Computed values

Task: estimate the DFT-r2SCAN result for Ir substituting for Rh (8-fold site) in Rh3NiZn4 (space group P4/mmm) (1 in 12).
Answer: substitution energy 0.50 eV